Ca2 H4 Pd1 (space group I4/mmm), (100) slab, t_film = 7.0 Å | PBEsol (remark: doubtful: the gap is so narrow that the bands may be crossed or inverted) | computed minimum direct band gap: 0.045 eV